Calculations on a neutral O interstitial in CrRh7 [Fm-3m] (32-atom cell, Rh-rich) with r2SCAN meta-GGA yield a formation energy E_f of 1.10 eV.